At the rSCAN level, TaV2C3 (space group Immm) (remark: doubtful: it includes the strain energy of another functional's geometry) shows an enthalpy of mixing ΔH_mix from the Fm-3m end members TaC and VC of 39.77 meV/atom.